1. CH3NH adsorbed on Si-terminated TiSi(210) (axes b < c < a): RPBE//rev-vdW-DF2 (remark: the same calculation in rev-vdW-DF2 missed its lab check) formation energy relative to CH<sub>4</sub>(g), NH<sub>3</sub>(g) and H<sub>2</sub>(g) 0.90 eV
2. fluorine substituting for oxygen in amorphous InGaZnO<sub>4</sub> with a low density of 4.75 g/cm³, Fermi level at the conduction band edge, reference states ½F<sub>2</sub> and ½O<sub>2</sub>, oxygen site with original nearest neighbors Ga (1.82 Å) and In (2.07, 2.17 Å): DD-PBE0 (remark: a learned potential made the glass; not checked against measurements; one site in one model) energy required to form the defect in charge state +1 0.11 eV, energy required to form the defect in charge state -1 -1.14 eV